Q: What does r2SCAN+rVV10 with HSE06 band edges give for P42/nmc HfO2(100) on P2/c YTaO4(001)?
A: The valence band step from YTaO$_{4}$ to HfO$_{2}$ is 0.50 eV and the conduction band step from YTaO$_{4}$ to HfO$_{2}$ is 1.17 eV.

Task: estimate the r2SCAN with HSE06 band edges result for a MgIn/InGaAs$_{2}$(001) Schottky contact (remark: this method failed its lab check).
Answer: Schottky barrier to the conduction band -0.53 eV and Schottky barrier to the valence band 1.05 eV

Task: estimate the HSE06+SOC result for the junction between Zn$_{0.4375}$Cd$_{0.375}$Mg$_{0.1875}$Se and InP, pseudomorphic on InP(110) (remark: this method failed a lab check: barrier for electrons).
Answer: conduction band step from Zn$_{0.4375}$Cd$_{0.375}$Mg$_{0.1875}$Se to InP -0.097 eV

Q: What does r2SCAN with HSE06 band edges give for Ni$_{3}$Pt on Al$_{2}$O$_{3}$ (remark: a learned potential made the glass; doubtful)?
A: The Schottky barrier to the valence band is 3.692 eV.